Simulation summary

amorphous In-Ga-Zn oxide (In:Ga:Zn = 2:3:1), O atom (bonded to 1 In and 2 Ga at 1.84 to 2.25 Å), defect-free, quenched sample 7; HSE06 on r2SCAN geometries (remark: such values missed their lab check; a learned potential made the glass; the sign means little, as η is near 1); quadrupole coupling C_Q of ¹⁷O -5.62 MHz
amorphous In-Ga-Zn oxide (In:Ga:Zn = 10:1:1), O atom (bonded to 1 In, 1 Ga and 1 Zn; 3.72 Å from the defect) at interstitial H (charge -1; as a hydroxyl; nearest metals In at 2.4 Å, In at 2.7 Å, In at 2.8 Å, Ga at 2.9 Å and In at 3.4 Å); HSE06 on r2SCAN geometries (remark: such values missed their lab check; a learned potential made the glass; the structure isn't a minimum in HSE06; it may ionize in a larger cell; metals trap two of the electrons, and in HSE06 such forms are almost never as stable as charge +1; includes a lasting rearrangement of the glass); quadrupole coupling C_Q of ¹⁷O 5.18 MHz
amorphous Ga-Zn oxide (Ga:Zn = 2:1), O atom (bonded to 3 Ga at 1.83 to 1.94 Å), defect-free, quenched sample 6; r2SCAN (remark: such values missed their lab check; a learned potential made the glass); quadrupole coupling C_Q of ¹⁷O 6.25 MHz; field-gradient asymmetry η 0.52
amorphous In-Ga-Zn oxide (In:Ga:Zn = 1:1:2), O atom (bonded to 1 In, 1 Ga and 1 Zn; to 1 In, 2 Ga and 1 Zn without the defect; 3.09 Å from the defect) at an O vacancy (charge +2; the missing O was bonded to 1 In and 2 Ga; nearest metals Ga at 1.8 Å, In at 2.4 Å, Ga at 2.7 Å, Ga at 3.2 Å and In at 3.6 Å); HSE06 on r2SCAN geometries (remark: such values missed their lab check; a learned potential made the glass); quadrupole coupling C_Q of ¹⁷O 4.34 MHz